First-principles data

## La3Mo on top of a-ZrO2
r²SCAN results
remark: a learned potential made the glass
work function of the parted electrode: 2.747 eV

## crystalline Pt on amorphous HfO2 with 4.5 O/nm² between them
r²SCAN results
remark: a learned potential made the glass
work function of the parted electrode: 6.558 eV
unrelaxed work of separation: 1.785 J/m²

## RhV on amorphous ZrO2
r²SCAN results
remark: a learned potential made the glass
work function of the parted electrode: 4.125 eV
unrelaxed work of separation: 2.831 J/m²

## crystalline IrTc on amorphous Al2O3
r²SCAN results
remark: a learned potential made the glass
work function of the parted electrode: 5.133 eV
unrelaxed work of separation: 1.542 J/m²